MgAl2Se4 [P-42m]; PBEsol (remark: doubtful); directionally averaged hole effective mass (harmonic mean): 0.845 m_0
LaCuAuGa2 [I-4m2]; HSE06; atomic volume: 20 A^3/atom
SrPbH2O2ClBr [P3m1], 1 + 1 superlattice; r2SCAN; onset of the high-absorption region (α ≥ 10/μm): 4.505 eV; R(589 nm): 10.62 %; refractive index n (λ = 589 nm): 1.967; extinction coefficient k at 589 nm: 0.000; refractive index n (λ = 193 nm): 2.080; extinction coefficient k at 193 nm: 0.932
YZrCoNiAl [Pmm2, no. 25], 2/2 SL; r2SCAN; electronic density of states near the Fermi level (within about 0.4 eV): 0.893 states/eV per atom